DFT results

r2SCAN+rVV10 run on Ag₂MgSnTe₄ (space group No. 121) finished: V/N = 33 Å^3/atom
r²SCAN run on CuIn₂PS₂ (space group No. 119) finished: net magnetic moment μ = 0.0 Bohr magnetons per atom
r2SCAN+U run on Li2CuW2O8 (space group P-1) finished: rigidity modulus = 53 GPa, Young modulus = 134 GPa
r²SCAN run on Y₂O₂(O₂) (space group No. 12) finished: rigidity modulus = 48 GPa, Young modulus = 131 GPa
r²SCAN run on Sc₃Ir₄Zn (space group No. 229) finished: Ir d partial DOS at EF = 0.2068 per eV per Ir atom
r2SCAN+U+rVV10 run on Ba₂La₄CuPtO₁₀ (space group No. 65) finished: V/N = 15 Å^3/atom
r²SCAN run on ordered Mg₀.₅Cd₀.₅Te (space group No. 115) finished: rigidity modulus = 14 GPa, Young modulus = 37 GPa
r²SCAN run on spinel Y₂MgSe₄ finished: bulk modulus K = 56 GPa
r2SCAN+rVV10 run on Tb₃ThC₂ (space group No. 166) (remark: 4f moments left out) finished: maximum on-site magnetic moment = 0.08 Bohr magnetons, magnetisation μ0M = 0.09 T, absolute value of the spin polarization at EF = 10 %
r2SCAN+rVV10 run on Ca₂HgAs₂(001) (space group No. 36) (remark: may be polar) finished: surface energy γ = 0.8 J m-2
r²SCAN run on ilmenite-type CaSnO₃ finished: first-step weight loss due to O₂ release = 7.7 %
r²SCAN run on MnP-type FeAs finished: E_f = -0.1 eV/atom [experiment: formation enthalpy = -43.51 kJ/mol (westerveldite, 298.15 K)]
HSE run on Cu2Al6O5(BO3)4 (space group Cm) finished: net magnetic moment μ = 0.0 Bohr magnetons per atom
HSE run on Mg₅VO₆ (space group No. 12) finished: calculated smallest direct band-gap energy Eg,dir = 3.33 eV, mass density = 3.94 g/cm3, formation energy ΔEcp relative to the most competing phases = 7 meV/atom
r2SCAN+rVV10 run on MgInCl₃(213̄0) (space group No. 194) finished: surface energy γ = 0.2 J m-2
r2SCAN+rVV10 run on KSbO₃(0001) (space group No. 148) finished: ionization energy = 4.2 eV